Simulation summary

We ran r2SCAN-L on ordered Hf$_{0.5}$Zr$_{1.5}$Pd (space group No. 99) and found that its volume is 20 Å³ per atom.
We ran PET-OMat-S (machine-learned potential) on SnPb$_{5}$Te$_{6}$ (space group No. 12) and found that its volume is 35 Å³ per atom.
We ran r2SCAN+rVV10 on LuFrSe$_{2}$ (space group No. 166) and found that its volume is 31 Å³ per atom.
When IrRaNaH$_{6}$ (space group No. 216) is calculated with DFT-PBEsol, the volume is 14 Å³ per atom.
We ran DFT-r2SCAN on FeCrV$_{6}$ (space group No. 123) and found that its volume is 12 Å³ per atom.
We ran DFT-PBEsol on AlCuPtPd (space group No. 69) and found that its volume is 13 Å³ per atom.
We ran DFT-r2SCAN on Pd$_{3}$ScCa$_{2}$ (space group No. 123) and found that its volume is 20 Å³ per atom.
When FeRhCaP$_{2}$ (space group No. 22) is calculated with MS1, the volume is 15 Å³ per atom.
When CuMgP (space group No. 216) is calculated with DFT-PBEsol, the volume is 16 Å³ per atom.
We ran DFT-HSE06 on ZnCd4Se2Te3 (space group Cm) and found that its volume is 31 Å³ per atom.
We ran DFT-r2SCAN on Ga$_{3}$V$_{5}$ (space group No. 119) and found that its volume is 14 Å³ per atom.
We ran SevenNet-0 (machine-learned potential) on Tl2SeSO4F2 (space group #6) and found that its volume is 22 Å³ per atom.
We ran DFT-r2SCAN on CuRh$_{2}$Mo (space group No. 139) and found that its volume is 14 Å³ per atom.
When ordered Cd$_{0.75}$Hg$_{0.25}$S (space group No. 31) is calculated with PET-OMAD-S (machine-learned potential), the volume is 25 Å³ per atom.
We ran DFT-HSE06 on CdAg$_{2}$Br$_{4}$ (space group No. 42) and found that its volume is 34 Å³ per atom.
When Na6H2Cl3F (space group Cm) is calculated with DFT-PBEsol, the volume is 18 Å³ per atom.
When GaAlSc$_{6}$Y$_{2}$N$_{10}$ (space group No. 5) is calculated with SevenNet-l3i5 (machine-learned potential), the volume is 12 Å³ per atom.
We ran MACE-MPA-0 (machine-learned potential) on TiCo3Al2 (space group P4/mmm) and found that its volume is 12 Å³ per atom.
When CdZnHg$_{6}$Te$_{8}$ (space group No. 1) is calculated with DFT-r2SCAN, the volume is 35 Å³ per atom.
We ran SevenNet-0 (machine-learned potential) on Ga$_{2}$MoTi$_{2}$ (space group No. 127) and found that its volume is 16 Å³ per atom.
We ran rev-vdW-DF2 on Au$_{8}$TaZr (space group No. 65) and found that its volume is 18 Å³ per atom.
We ran r2SCAN+rVV10 on NiCoAs (space group No. 62) and found that its volume is 12 Å³ per atom.
We ran MACE-MPA-0 (machine-learned potential) on HfIn$_{2}$Cl$_{2}$Br$_{4}$ (space group No. 12) and found that its volume is 35 Å³ per atom.
We ran DFT-PBEsol on CdZnLa$_{2}$Si$_{2}$ (space group No. 5) and found that its volume is 23 Å³ per atom.